First-principles data

r2SCAN run on Sc2Fe2Ge2C in C2/m finished: cell volume per atom = 14.8 A^3/atom
r2SCAN run on BaCo2SnN2 in P-1 finished: cell volume per atom = 18.5 A^3/atom
r2SCAN run on Li3CaMnN3 in R-3 finished: cell volume per atom = 10.8 A^3/atom
r2SCAN run on FeCo2B in Cmcm finished: cell volume per atom = 9.5 A^3/atom
r²SCAN+U run on YNiCoO4 in Pnma finished: cell volume per atom = 10.5 A^3/atom
HSE06 run on CrMo2O6 in P42/mnm finished: cell volume per atom = 10.5 A^3/atom
r2SCAN run on Ba4IrO6(O2) in P2_1/m finished: cell volume per atom = 16.0 A^3/atom
r²SCAN+rVV10 run on NbCuSiSb in Cmcm finished: cell volume per atom = 16.6 A^3/atom
r2SCAN run on MoCuSi2 in C2/m finished: cell volume per atom = 12.9 A^3/atom
r²SCAN+rVV10 run on LaYNiS5 in P2_1/c finished: cell volume per atom = 20.1 A^3/atom
r²SCAN+rVV10 run on YbYI5 in C2/m finished: cell volume per atom = 40.8 A^3/atom
PBEsol run on TiVAl4 in I4_1md finished: cell volume per atom = 14.9 A^3/atom
r2SCAN run on ordered In0.5Ga0.5O in Pbca finished: cell volume per atom = 14.9 A^3/atom
r²SCAN+rVV10 run on ZrNbMoS5 in Cmcm finished: cell volume per atom = 18.6 A^3/atom
r2SCAN run on Fe3Ni2Cu3 in P4/mmm finished: cell volume per atom = 11.4 A^3/atom
r2SCAN run on Ti7B3 in P63/mcm finished: cell volume per atom = 13.1 A^3/atom